{"compound": "amorphous HfO2 with 6.7 OH/nm²", "system": "H2O adsorbed on a full inhibitor layer of trimethoxy(phenyl)silane (bound by SiPh(OMe)3 + H* → SiC8H11O2* + CH4O; 2.5 per nm²), 1.19 nm² periodic slab model", "method": "ωB97M-V//r2SCAN+rVV10", "remark": "r2SCAN+rVV10 missed its lab check on layers' densities and losses; one patch of a glass that a learned potential made", "molecular ΔE_ads (negative for binding) [eV]": -0.82}